Compound & Symmetry & Case & Method & Cell volume per atom [Å³ per atom] \\
\hline
Sb$_{2}$O$_{6}$S & P2$_{1}$2$_{1}$2, #18 & - & DFT-PBE & 21 \\
BaSiB2O6 & P21/c & - & DFT (r2SCAN) & 11 \\
NiSr$_{4}$Ge$_{3}$O$_{12}$ & C2/m, #12 & spin polarization neglected & DFT (r2SCAN) & 12 \\
TcNbB & Cmcm, #63 & - & DFT (r2SCAN) & 12 \\
Cu$_{2}$S$_{3}$O$_{12}$ & R-3, #148 & - & DFT (r2SCAN) & 12 \\
GaFeBaO$_{4}$ & P6$_{3}$, #173 & - & r2SCAN+U & 16 \\
Sc$_{2}$KPS$_{2}$ & R-3m, #166 & - & r2SCAN+rVV10 & 22 \\
Co$_{15}$Y$_{2}$Li$_{2}$ & R-3m, #166 & - & DFT (r2SCAN) & 13 \\